Calculated properties

Compound, System, Method, Remark, "Apparent activation barrier, referenced to the gas-phase reactant [eV]"
the reaction CH3OH* → CH3O* + H* on Ru(0001) precovered with 2.5 acac per nm², "1.59 nm² cell, acac: acetylacetonate", RPBE//rev-vdW-DF2, any barrier to entering the layer is left out, 1.68